DFT results

Task: estimate the r2SCAN result for Zn-site Al (Al$_{\mathrm{Zn}}$) (site 5 of 8) in Zn$_{8}$SeTe$_{7}$ (No. 156) (sublattice concentration 1/24).
Answer: length of lattice vector a 4.296 angstrom, unit-cell edge length c 28.06 angstrom and change in cell volume per atom 0.684 %